Computed values

1. Si(001)-2×1 surface with a single subsurface Ge atom beneath the reactive site, otherwise clean, reaction BH2* → BH* + H* (decomposition of an adsorbed fragment; the group's H moves to a surface Si atom that is three or more bonds from its site, and its B atom bonds to a surface Si atom that is two bonds from its site) at the two atoms of one dimer (Si-BH2 and Si-H), lateral cell area of 2.36 nm²: RPBE//r2SCAN+rVV10 (remark: not checked against measurements; the surface rearranged as it relaxed) reaction energy to the product, at the best site found -0.66 eV
2. 4H-SiC(0001) with single-bilayer steps and hydrogen passivation everywhere but the reaction site, reaction CH3* + H* → CH4(g) (recombinative desorption) at two neighbouring atoms of a step's edge (C-CH3 and C-H), lateral cell area of 2.62 nm²: RPBE//r2SCAN+rVV10 (remark: not checked against measurements) energy change of reaction, final state = separated products 2.39 eV
3. the reaction MoH2Cp2* + H* → MoH2(Cp)* + CpH* on Mo(110): r2SCAN+rVV10//rev-vdW-DF2 (remark: this method puts whole depositions too far uphill) reaction energy at infinite separation of the adsorbed species -1.40 eV
4. surface reaction Rh(CH2CHCHCH2)(ads) + O(ads) → Rh(ads) + CH2CHCHCH2O(ads) on Rh(211): r2SCAN+rVV10//rev-vdW-DF2 (remark: this method puts whole depositions too far uphill; the slab's lower magnetic state isn't used) reaction energy at infinite separation of the adsorbed species 0.65 eV
5. elementary step WO(CH3)F3* + H* → WOF3* + CH4* on W(110): r2SCAN+rVV10//rev-vdW-DF2 (remark: this method puts whole depositions too far uphill) reaction energy at infinite separation of the adsorbed species 0.05 eV
6. clean Ru(0001), reaction [C6H17N2Si]* + Ru(dmbd)(CO)3 → [C6H17N2Si]Ru(dmbd)(CO)2* + CO (Ru(dmbd)(CO)3 = tricarbonyl(2,3-dimethylbutadiene)ruthenium) at a full inhibitor layer of bis(dimethylamino)dimethylsilane (bound by SiMe2(NMe2)2 → SiC6H17N2* + ½ H2; 1.9 per nm²), slab cell with a surface area of 1.57 nm²: optB88-vdW//r2SCAN+rVV10 (remark: not checked against measurements) reaction energy from the separated reactants to the adsorbed products 0.57 eV, reaction energy including product desorption, relative to the separated reactants 0.81 eV
7. conversion of surface-bound CH3NC(CH3)(O)NCH3 to Me-amd and atomic oxygen adsorbates on copper (111), Me-amd: N,N'-dimethylacetamidinate: r2SCAN+rVV10//rev-vdW-DF2 (remark: not checked against measurements) reaction energy at infinite separation of the adsorbed species -1.27 eV
8. the reaction SiF3* → SiF2* + F* on Ni-terminated δ-Ni2Si(100) (axes b < a < c): optB88-vdW//rev-vdW-DF2 (remark: not checked against measurements) reaction energy at infinite separation of the adsorbed species 0.64 eV
9. low-cristobalite SiO2(101) with 4.9 single silanol groups per square nanometre, reaction O-Hf(C5H5)(NMe2)2* + H → O-Hf(C5H5)(NMe2)* + HNMe2 (ligand's removal by a hydrogen atom; following O-H* + HfCp(NMe2)3 → O-Hf(C5H5)(NMe2)2* + HNMe2; the grafted Hf is bonded to one O of the surface), lateral cell area of 1.63 nm²: rev-vdW-DF2//r2SCAN+rVV10 (remark: not checked against measurements; other bonds change too) E_rxn (separated products vs. separated reactants) -0.44 eV, reaction energy from separated reactants to adsorbed products, before desorption -1.48 eV, energy required to desorb the gaseous product 1.04 eV
10. SiH(CH3)2(ads) → Si(CH3)2(ads) + H(ads) on the Ir(111) surface: r2SCAN+rVV10//rev-vdW-DF2 (remark: not checked against measurements) reaction energy at infinite separation of the adsorbed species -1.27 eV
11. amorphous Al2O3 with 7.2×10¹⁴ OH/cm², reaction [C6H6N]* + MoO2Cl2 → Cl* + [C6H6N]MoO2Cl at a full inhibitor layer of aniline (bound by aniline + OH* → C6H6N* + H2O; 4.5 per nm²), slab cell with a surface area of 1.11 nm²: optB88-vdW//r2SCAN+rVV10 (remark: not checked against measurements; one patch of a glass that a learned potential made; the slab has a lower form) reaction energy including product desorption, relative to the separated reactants 0.35 eV
12. breakdown of Al(C2H5)2I already adsorbed on Al/Sc-terminated Al3Sc(111) into Al(C2H5)I* and C2H5*: RPBE//rev-vdW-DF2 (remark: this method puts whole depositions too far uphill; an adsorbate has partly split) reaction energy at infinite separation of the adsorbed species 0.02 eV